Compound, Symmetry, Functional, Remark, "E_mix (ref. TiNiSn and ZrNiSn, both F-43m) [meV/atom]"
Sn2Ni2TiZr, "P-4m2, #115", DFT (PBE), doubtful: it includes the strain energy of another functional's geometry, 14.80